Simulation summary

## an extra Cl atom in amorphous W2N, mean over cells
r2SCAN meta-GGA results
remark: not checked against measurements; a cell of the glass isn't fully settled; the settled glass's own saddles weren't calculated, which makes the barrier unsure; an unconverged hop may be higher; the glass itself settled at a saddle, which makes this unsure; leaves out a cell with no converged saddle; a learned potential made the glass
zero-point correction to the activation energy of permeation from Cl$_2$ gas: 0.03 eV

## one additional S atom incorporated in an amorphous TaN matrix, ensemble average over cells
r2SCAN meta-GGA results
remark: not checked against measurements; the glass itself settled at a saddle, which makes this unsure; one hop may have a higher saddle; leaves out a cell with no converged saddle; a learned potential made the glass
zero-point correction to the activation energy of permeation (from triplet S2 gas): 0.04 eV